Calculated properties

LAK on r2SCAN geometries run on low-density a-InGaZnO₄ model with ρ = 5.24 g·cm⁻³, O atom (bonded to 1 In, 1 Ga and 2 Zn; 2.88 Å from the defect) at an O vacancy (charge +2; the missing O was bonded to 1 In, 1 Ga and 1 Zn; nearest metals In at 2.5 Å, Zn at 2.7 Å, Ga at 2.8 Å, Zn at 3.0 Å and In at 3.1 Å) (remark: such values missed their lab check; a learned potential made the glass) finished: quadrupole coupling C_Q of ¹⁷O = -3.67 MHz